First-principles data

- a-Al₂O₃ with an OH site density of 7.2 sites/nm², MoO2Cl2 adsorbed on a full inhibitor layer of trichloro(propyl)silane (bound by Si(nPr)Cl3 + H* → SiC3H7Cl2* + HCl; 2.7 per nm²), 1.11 nm² surface unit cell: transition-state theory on ωB97M-V//r2SCAN+rVV10 (remark: not checked against measurements; one patch of a glass that a learned potential made; the slab has a lower form; with estimated vibrations) Arrhenius activation energy of molecular desorption at 400 °C 0.61 eV, log10 k_des (k_des in s⁻¹) for desorption of the intact molecule at 250 °C 10.5, log10 k_des (k_des in s⁻¹) for desorption of the intact molecule at 400 °C 11.8, log10 k_des (k_des in s⁻¹) for desorption of the intact molecule at 550 °C 12.7
- clean C54-TiSi₂(001) surface, tetrakis(dimethylamido)hafnium adsorbed on a full inhibitor layer of pyridine (bound by pyridine → C5H4N* + H*; 3.8 per nm²), 1.57 nm² surface unit cell: transition-state theory on optB88-vdW//r2SCAN+rVV10 (remark: not checked against measurements; the slab has a lower form; with estimated vibrations) Arrhenius activation energy of molecular desorption at 250 °C 0.81 eV, log10 k_des (k_des in s⁻¹) for desorption of the intact molecule at 150 °C 9.4, log10 k_des (k_des in s⁻¹) for desorption of the intact molecule at 250 °C 11.3, log10 k_des (k_des in s⁻¹) for desorption of the intact molecule at 350 °C 12.5
- OH-terminated a-WO₃ (4.1 OH/nm²) as a model for tungsten native oxide, MoO2Cl2 adsorbed on a full inhibitor layer of (dimethylamino)trimethylsilane (bound by SiMe3(NMe2) + H* → SiC3H9* + C2H7N; 2.7 per nm²), less one molecule per cell,, 1.46 nm² surface unit cell: transition-state theory on r2SCAN+rVV10 (remark: not checked against measurements; one patch of a glass that a learned potential made; with estimated vibrations) Arrhenius activation energy of molecular desorption at 400 °C 0.73 eV, log10 of the pre-exponential factor for molecular desorption in s⁻¹ at 400 °C 18.0, log10 k_des (k_des in s⁻¹) for desorption of the intact molecule at 250 °C 10.9, log10 k_des (k_des in s⁻¹) for desorption of the intact molecule at 400 °C 12.5
- a-HfO₂ with an OH site density of 6.7 sites/nm², MoO2Br2 adsorbed, 1.19 nm² surface unit cell: transition-state theory on r2SCAN+rVV10 (remark: not checked against measurements; one patch of a glass that a learned potential made) Arrhenius activation energy of molecular desorption at 250 °C 1.90 eV, log10 of the pre-exponential factor for molecular desorption in s⁻¹ at 250 °C 18.4, log10 k_des (k_des in s⁻¹) for desorption of the intact molecule at 150 °C -4.3, log10 k_des (k_des in s⁻¹) for desorption of the intact molecule at 250 °C 0.1, log10 k_des (k_des in s⁻¹) for desorption of the intact molecule at 350 °C 3.0, log10 k_des (k_des in s⁻¹) for desorption of the intact molecule at 450 °C 5.1